DFT results

1. Ni$_{2}$Au$_{3}$Ca (P6/mmm, no. 191): SevenNet-0 (machine-learned potential) c$_{44}$ 35.54 GPa, ν$_{H}$ 0.354, v$_{L}$ (polycrystal) 4.089 km s⁻¹, polycrystalline transverse sound velocity 1.945 km s⁻¹, Debye temperature Θ$_{D}$ from the average sound velocity 246.9 K
2. LaNi2S4 (I41/a), spins ferromagnetic: DFT-r2SCAN net magnetization 0.14 μB per atom
3. Ga2CuAgTe3Se (Pc): PET-MAD-S 1.6+D3(BJ) (machine-learned potential) polycrystalline transverse sound velocity 1.757 km s⁻¹, Debye temperature Θ$_{D}$ from the average sound velocity 195.2 K
4. CrMn3 (Pm-3m): DFT-PBEsol formation enthalpy 0.08 eV atom⁻¹
5. C$_{5}$H$_{3}$I$_{2}$N (Fmm2, no. 42), uniaxially strained by +0.75% along [100]: DD-RSH-CAM calculated bandgap energy 5.43 eV
6. Ga2Al2NAs3 (P-4m2), +0.75% biaxial strain in the (001) plane: GAM median ħω of optical transitions 4.431 eV
7. GeSi$_{6}$C (R3m, no. 160): DFT-PBEsol formation enthalpy 0.24 eV atom⁻¹
8. TaHfScO$_{6}$ (P$\bar{3}$1c, no. 163): ωB97X calculated bandgap energy 10.30 eV